DFT-HSE06 run on orthorhombic Au2(SeO3)2(SeO4) [Cmc21] finished: calculated electronic band gap = 2.67 eV
DFT-HSE06 run on tetragonal Eu2GaO3F [P4/nmm] finished: calculated electronic band gap = 1.42 eV
DFT-HSE06 run on Gd2O2Te [I4/mmm] finished: calculated electronic band gap = 2.00 eV
r2SCAN+rVV10 run on Tl2U2SnTe6 [C2/m] finished: calculated electronic band gap = 0.00 eV
DFT-HSE06 run on Sr3Au2Sn [P4/mmm] finished: calculated electronic band gap = 0.00 eV
DFT-r2SCAN run on ScPd12In3 [P4/mmm] finished: calculated electronic band gap = 0.00 eV
r2SCAN+rVV10 run on tetragonal RbNiPS4 [I4/mcm] finished: calculated electronic band gap = 1.18 eV
DFT-r2SCAN run on ScZr5 [Amm2] finished: calculated electronic band gap = 0.00 eV